DFT results

[MS0] CaPbTeS (P4/mmm): V/N = 29.8 A^3/atom
[GGA-PBEsol] Ba₂CuSn₃ (Fmmm), neutral Cu monovacancy, 24-atom cell, from the pure elements: defect formation enthalpy ΔHf = 0.42 eV
[r2SCAN+SOC] Hf₂Zr₂Nb₃N₇ (001) surface (C2/m), 14.0 Å film: workfunction = 2.62 eV
[GGA-PBEsol] Ru₃Co (10-10) surface (P6₃/mmc), 4.6 Å film: mean nearest-neighbor separation = 2.498 Å, film thickness t from the outermost nuclear positions = 2.786 Å, shortest interatomic contact = 2.492 Å
[r2SCAN+rVV10] Ru₇Co₃ (P-6m2), Ga incorporated on the Co sublattice (site 2 of 2), 11.1% Ga: N(E) within ~0.4 eV of EF = 0.892 states/eV per atom, spin polarization ratio near the Fermi energy = -10.56 %, net spin magnetic moment per cell = 13.17 Bohr magnetons, maximum spin magnetic moment on a single atom = 1.767 Bohr magnetons
[r²SCAN] TiWCN (P3), neutral Ti vacancy (site 3 of 3), 36-atom cell: mean outward NN displacement Δr around the defect = 0.085 Å, max. displacement of host atoms = 0.125 Å
[r²SCAN] Zr₂Ti₂CuAg (Pm): theoretical density = 6.810 g/cc, mean nearest-neighbor separation = 2.798 Å, mean bond length at the Ag site for 12-fold coordination = 2.949 Å, mean bond length at the Cu site for 12-fold coordination = 2.951 Å
[r2SCAN+D3(BJ)] LaScI₂Br₂ (Pm): theoretical density = 4.908 g/cc, mean nearest-neighbor separation = 2.866 Å, mean bond length at the Sc site for 6-fold coordination = 2.871 Å, mean bond length at the La site for 6-fold coordination = 3.128 Å
[r²SCAN] LaPtAlSi2 (I4mm), (100) surface, 8.7 Å film: surface energy σ = 1.07 J m-2
[r2SCAN+SOC] Ca₄SnP (101) surface (P4/mmm), 16.4 Å film: workfunction = 1.96 eV
[r²SCAN] CsHg (P-1): enthalpy of formation = -0.26 eV atom⁻¹
[OFR2] IrGaAl₄ (010) surface (I4₁/amd), 10.5 Å film: N(E) within ~0.2 eV of EF = 0.387 states/eV per atom